compound & symmetry & system & theory & remark & result \\
\hline
vitreous MgSiO$_3$ & - & reaction Si-O + NH3 → Si-NH2 + H-O of one molecule with one Si-O bond, at a single typical bond 1.62 Å long, where the attacked silicon has 4 Si–O bonds and the leaving oxygen has 1 O–Si and 3 O–Mg bonds, the reacting one at 80°, 128° and 139° to the others & PBE0-D3(BJ) on r²SCAN+rVV10 geometries & not checked against measurements; a learned potential made the glass; other bonds change too; the search is unsure in glasses with a metal; counted from a lower form of the glass & energy of the molecule beside the bond before it reacts (relative to the free gas and the empty glass) 0.88 eV \\
Al & Fm-3m & cleavage fracture on (311) planes, split where the atomic layer spacing is 1.20 Å & PBEsol on rescaled r²SCAN geometries & not checked against measurements & relaxed work of separation (both faces together, in the 1×1 cell) 2.29 J/m²; rigid work of separation (both faces together, unrelaxed) 2.34 J/m²; peak traction (in rigid separation, estimated at r2SCAN's peak opening) 13.0 GPa \\
the gas-phase dissociative ionization e⁻ + GaMeI → GaI⁺ + CH3 + 2 e⁻ & - & - & PBE0-D3(BJ)//ωB97X-D3(BJ) & not checked against measurements & thermochemical threshold energy at 0 K 10.01 eV \\
Al in place of Hf paired with a vacancy of O at the head-to-tail 90° domain wall on (011) in polar orthorhombic (Pca21) Hf0.5Zr0.5O2 & - & a twin that exchanges b and c, by the operation (a,c,b), cations ordered in planes that alternate along a, charge +1, defect at (0, 0, 0) and (0.25, -0.25, -0.25) of the non-polar parent's cell, 3-fold O site, one defect per 75 Å² of wall & HSE06 on r²SCAN+rVV10 geometries & not checked against measurements; the periodic cell distorts the wall's potential step; uncorrected for its images' field, which can attract the wall & size of its energy difference between the two domains 0.000 eV \\
bare Co(0001) & - & surface Co atom (bonded to 9 Co, and to C of the adsorbate; 0.1 Å above the adsorbate-free surface's top heavy atom; one of 2 alike) beside intact adsorbed aniline, coverage 1.19 per nm² & PBEsol ΔSCF on r²SCAN+rVV10 geometries & its lab check passed, but had no case like this; its calibration, in a metal, may not carry over; about the mean of a spin-split line & core-level Co 2p3/2 binding energy (from the Fermi level, calibrated to one measured line) 778.21 eV \\
out-diffusion of carbon at the (100) face of iridium & - & θ_C = 1.7 nm⁻², IS: lowest subsurface minimum at depth ≤ 2.15 Å, FS: lowest on-surface minimum & rev-vdW-DF2 & the real surface reconstructs, unlike this one & overall barrier (without zero-point energy) 0.10 eV; zero-point correction to the barrier -0.02 eV; rate prefactor (300 °C) 8.1e+12 s⁻¹ \\
OSG (SiCOH) with one methyl group per Si atom (modeled as Si$_{22}$C$_{22}$O$_{33}$H$_{66}$) & - & one He atom, lowest-energy interstitial site of one cell, centre 2.59 Å from the nearest pristine host atom, shortest contact with the host He···H 2.63 Å & r²SCAN on r²SCAN+rVV10 geometries & not checked against measurements; the glass is a bond-switching model & solution energy (from the free gas, negative if bound) 0.02 eV \\
an O vacancy with added H near the interface of amorphous Al2O3 on amorphous InGa3Zn2O8 & - & 0.3 Å into the amorphous InGa3Zn2O8 from interface 1 & HISS & one site in one model; shallow levels aren't counted; the passivant doesn't stay bonded at the defect; includes a wider rearrangement of the stack; its depth differs with its charge & stable charge with the Fermi level at the VBM of amorphous InGa3Zn2O8 3 e; stable charge with the Fermi level at the CBM of amorphous InGa3Zn2O8 1 e \\
clean CoSi$_2$(111) surface with Si–Co–Si trilayer termination & - & Cl atom (in Cl2In; bonded to In) of reacted InCl3 (split into Cl2In (on Co and Si) and Cl (on Co and Si)), adsorbed at an areal density of 0.91/nm² & PBEsol ΔSCF on r²SCAN+rVV10 geometries & its lab check passed, but had no case like this; other products may be lower; a charge-transfer final state, so the main line may lie higher & core-level Cl 2p3/2 binding energy (from the Fermi level, calibrated to one measured line) 198.36 eV \\
4H-SiC & P63mc & interstitial Fe, net spin 2 μB at charge 0 and 1 μB at charge -1 & HISS & such barriers missed their lab check, and real ones can be far lower & Marcus capture barrier (electron capture at charge 0) 0.00 eV \\
C2* on Ru(0001) & - & - & RPBE//rev-vdW-DF2 & the same calculation in rev-vdW-DF2 missed its lab check & formation energy (against CH4(g) and H2(g)) 3.60 eV \\
gas-phase reaction WO2Cl2 + NH3 → WO2Cl(NH2) + HCl & - & - & transition-state theory on ωB97M-V//PBE0-D3(BJ) & not checked against measurements; the barrier from the reactants' complex may be much higher & log10 of the rate per molecule in s⁻¹ under 100 Pa of the co-reactant (200 °C) -4.2; log10 of the rate per molecule in s⁻¹ under 100 Pa of the co-reactant (300 °C) -3.0; log10 of the rate per molecule in s⁻¹ under 100 Pa of the co-reactant (400 °C) -2.1 \\
amorphous phase of In-Ga-Zn-O with 2:3:1 cation stoichiometry & - & O atom (bonded to 3 Ga; 2.77 Å from the defect) at an O vacancy holding one H (charge +1; as H on metal; the missing O was bonded to 1 In and 2 Ga; nearest metals Ga at 1.7 Å, In at 2.0 Å, Ga at 2.8 Å, Ga at 2.9 Å and Ga at 3.3 Å) & LAK on r²SCAN geometries & such values missed their lab check; a learned potential made the glass & quadrupole coupling C_Q of ¹⁷O 4.90 MHz \\
Ag impurity at the coincidence interface of (111)-oriented Cu and (0001)-oriented Ru & - & 1 solute per 0.72 nm², 13:12 surface unit cell match, twist angle 16.1°, Ru strain -2.7% and -2.7% & r²SCAN & not checked against measurements; an idealized interface, with no sites tried inside the Ru; the conductor would break within itself first & free-surface segregation energy from a substitutional site in bulk Cu (negative if bound) (solute on the Ru fracture surface) -0.30 eV \\
nitrogen substituting for oxygen in amorphous InGaZnO$_4$ & - & on O site, pre-defect bond distances 1.97 Å to Zn and 2.06/2.20/2.21 Å to In & HISS & a learned potential made the glass; not checked against measurements, and a related check on crystals missed; one site in one model & reaction energy of filling the O vacancy (negative if favourable) (from ½N2, charge 0 when empty and -1 when filled, Fermi level at the conduction band minimum) -0.02 eV; reaction energy of filling the O vacancy (negative if favourable) (from ½N2, charge +2 when empty and -1 when filled, Fermi level at the conduction band minimum) -1.60 eV \\
oxygen interstitial at the asymmetric Σ33 grain boundary (-2 -13 5)/(-3 -3 2) in body-centered cubic molybdenum, 33.6° misorientation & - & rank 76 among 90 sites, lowest MLIP energy first, solute density 0.72 nm⁻² & GGA-PBEsol & not checked against measurements & segregation energy from its most stable site in bulk Mo (negative if bound) -0.47 eV \\
CH$_3$C(CH$_3$)N on N-terminated ε-TaN(10-11) & - & - & r²SCAN+rVV10//rev-vdW-DF2 & the same calculation in rev-vdW-DF2 missed its lab check & formation energy (against CH4(g), NH3(g) and H2(g)) 0.95 eV \\
Ni in place of one Al atom 1.1 Å below the Al-terminated Al3Ta(110) surface & - & - & rev-vdW-DF2 & this method missed its lab check on pure metals & substitution energy (Ni taken from ferromagnetic solid Ni, Al returned to solid Al) 0.47 eV; segregation energy (from the like site 4.0 Å deep, negative if this site is favored) -0.15 eV \\
the gas-phase ion-pair formation e⁻ + EtCOOH → CH2C(O)OH⁻ + CH3⁺ + e⁻ & - & parent molecule: propionic acid & PBE0-D3(BJ)//ωB97X-D3(BJ) & not checked against measurements & thermochemical threshold energy at 0 K 11.93 eV \\
gas-phase insertion pathway from WOF$_4$ + SiCl$_2$ to WO(SiCl$_2$F)F$_3$ & - & - & CCSD(T)//ωB97X-D3(BJ) & the same calculation in ωB97M-V missed its lab check on activation energies; its basis overbinds saddles with such heavy atoms, so the barrier is probably too low & activation enthalpy at 298 K (from separated reactants, singlet path) -14.6 kJ/mol \\
hydroxylated monoclinic ZrO2(-111), with 4.5 bridging OH per nm² & - & reaction O-H* + MoCl5 → O-MoCl4* + HCl at a full inhibitor layer of bis(dimethylamino)dimethylsilane (bound by SiMe2(NMe2)2 + H* → SiC4H12N* + C2H7N; 2.3 per nm²), less one molecule per cell,, 1.33 nm² cell & r²SCAN+rVV10 & - & reacting H-Cl distance at the transition state 1.49 Å; reacting Mo-O distance at the transition state 1.79 Å; reacting O-H distance at the transition state 1.28 Å; reacting Mo-Cl distance at the transition state 2.75 Å \\
amorphous In-Ga oxide (In:Ga = 1:5) & - & Ga atom (bonded to 4 O; 3.11 Å from the defect) at interstitial H (charge -1; as H on metal; nearest metals Ga at 1.6 Å, Ga at 2.6 Å, Ga at 3.1 Å, Ga at 3.2 Å and Ga at 3.3 Å) & r²SCAN & not checked against measurements; a learned potential made the glass; usually not the lowest form at this charge; without the cell's charged background, about 0.2 eV higher per unit of positive charge; with the core hole its sign may differ & initial-state Ga 1s binding-energy shift (relative to its element's mean in the defect-free film) 0.05 eV; initial-state Ga 1s binding-energy shift (relative to the same atom without the defect) -0.20 eV \\
HF on NH-terminated TiN(111), with 1 ML NH in the next-layer N sites & - & molecular adsorption, coverage 1.08 nm⁻² & RPA@PBEsol//r²SCAN+rVV10 & not checked against measurements; an idealized termination & adsorption energy (negative if bound) -0.33 eV \\
c-Si & - & substitutional Tl atom (Tl$_{Si}$), net magnetization 1 μB (q = 0), 0 μB (q = -1) & HISS & from an extrapolated curve; such values missed their lab check & relaxation energy (charge 0, from the geometry of charge -1) 0.15 eV; Huang Rhys factor (charge 0, from the geometry of charge -1) 8.6 \\